DFT results

With r2SCAN+SOC, we obtain for Ca₂Ir₂In (P4/mbm, No. 127) a calculated band-gap energy of 0.00 eV.
Calculations on Br substituting for Te (next to 2 Be and 2 Zn) in BeZn3Te4 (P-4m2) (1 in 16) with DFT-r2SCAN yield a calculated widest DOS gap near the Fermi level EF of 1.857 eV and a calculated HOMO-LUMO gap of 0.000 eV.
Calculations on the (010) surface of In₂SnTeO₈ (Cmmm, No. 65) (10.5 Å thick film) with DFT (LDA) (remark: doubtful: it includes the strain energy of another functional's geometry) yield a specific surface energy of 0.71 J/m².
With HSE06+D3, we obtain for a nanosheet of 4H-cadmium bromide (layer count 1) an effective mass of electrons of 0.36 m_e.
With DFT-PBEsol, we obtain for a neutral vacant Nb site (VNb) (site 2 of 3) in Nb₅W₂ (I4/mmm, No. 139) (35-atom supercell, W-rich conditions) an E_f of 3.92 eV.
With DFT-HSE06, we obtain for the (110) surface of TaMoNiAl (F4̄3m, No. 216) (8.7 Å thick film) (remark: doubtful: it includes the strain energy of another functional's geometry) a specific surface energy of 2.42 J/m².
With HSE12, we obtain for Se substituting for S (SeS) (next to 2 Cu and 2 Zr) in a sheet of Cu₂ZrS₃ (sublattice concentration 1/18) a calculated widest DOS gap near the Fermi level EF of 1.883 eV and a calculated HOMO-LUMO gap of 1.883 eV.
With DFT (LDA), we obtain for a neutral H interstitial (Hᵢ) in Mg₁₅Sc (P6̄m2, No. 187) (simulation box of 48 atoms) a N(E) within ~0.4 eV of EF of 0.495 states/eV per atom.